First-principles data

formula & symmetry & case & theory & remark & result \\
\hline
triclinic CsSe3 & P-1, #2 & ε_[001] = +1.6%, uniaxial & hybrid DFT (HSE06) & - & calculated minimum direct band gap 1.847 eV \\
tetragonal CaTiIrAl & P-42m, #111 & - & optB88-vdW & doubtful: it includes the strain energy of another functional's geometry & E_f -0.46 eV/atom \\
orthorhombic Ba7Y3O2 & Cmmm, #65 & lattice fixed to that of Ba7In3O2 & DFT (r2SCAN) & - & calculated E_gap 0.00 eV \\
tetragonal Ba2Cd4InSi3 & P-4m2, #115 & - & DFT-PBEsol & - & N(E) within ~0.2 eV of E_F 0.296 states/eV per atom \\
WAg & Pm-3m & at 6 GPa & DFT (r2SCAN) & - & N(E) within ~0.2 eV of E_F 1.156 states/eV per atom; avg. Fermi velocity v_F 4.013 10⁵ m/s \\
orthorhombic CH4N2Se & Pnma, #62 & lattice fixed to that of CH4N2S & r2SCAN+D3(BJ) & - & effective mass of electrons 1.46 m_e \\
rhombohedral Rb3K2LiBi2 & R-3m, #166 & - & hybrid DFT (HSE06) & - & mean atomic volume 42.2 Å^3/atom \\
Mo4Ru5Al & P4/mmm & - & DFT (r2SCAN) & - & E_f -0.09 eV/atom \\
orthorhombic Zn2CdTe3 & Cmc2_1, #36 & - & MACE-MPA-0+D3(BJ) (machine-learned potential) & - & arithmetic mean of the Voigt and Reuss shear moduli 17.09 GPa; Hill-averaged Young's modulus 45.90 GPa; Poisson's ratio (Hill) 0.343; longitudinal sound speed in the polycrystalline material 3.559 km s⁻¹; transverse sound velocity v_t of the polycrystalline aggregate 1.740 km s⁻¹; Debye temperature derived from elastic moduli 185.8 K \\
monoclinic Sn3S2Se & C2/c, #15 & - & DFT (LDA) & - & mean atomic volume 24.5 Å^3/atom \\
orthorhombic Li2HgGeS2Se2 & Fmm2, #42 & ε_biax = -2% in the (001) plane & GLLB-SC & doubtful & direction-averaged hole mass m_h (harmonic mean) 1.056 m_e \\
hexagonal SrPdP & P6_3/mmc, #194 & - & DFT-PBEsol & - & E_f -1.03 eV/atom \\